Computed values

Formula, System, Method, Remark, Result
"a 3-atom Cu cluster on bare TiN(111), ending in Ti", "lowest form found, unreacted with the surface", RPBE, the same calculation in r2SCAN+rVV10 missed its lab check; the slab's magnetism may be an artefact, binding energy per atom against isolated adatoms (positive if bound) 0.13 eV; energy per atom relative to the bulk metal -0.18 eV; binding energy per atom against free atoms (positive if bound) 3.22 eV
Zn ad-cluster of 5 atoms on Ru(0001), "most stable structure located, not reacted with the substrate", r²SCAN+rVV10, "this method missed its lab check; a larger cell may hold a lower, longer shape; the program warned about an electronic state", binding energy per atom against isolated adatoms (positive if bound) 0.12 eV; energy to detach one atom as an isolated adatom 0.31 eV
"Ir_3 on F-terminated Si(100)-(2×1), one F per dimer atom", "minimum-energy geometry found, adsorbate–surface reaction allowed", r²SCAN+rVV10, "this method missed its lab check; an atom lies within the surface; may include a change of the surface itself; it reacts with the surface, and a lower structure may well be missing", binding energy per atom against isolated adatoms (positive if bound) 0.95 eV
"a 2-atom W cluster on Ge(100)-(2×1), with one H on each dimer atom", "lowest form found, including any reaction with the surface", PBEsol, "the same calculation in r2SCAN+rVV10 missed its lab check; it reacts with the surface, and a lower structure may well be missing", binding energy per atom against isolated adatoms (positive if bound) 1.09 eV; energy per atom relative to the bulk metal 2.43 eV; binding energy per atom against free atoms (positive if bound) 6.71 eV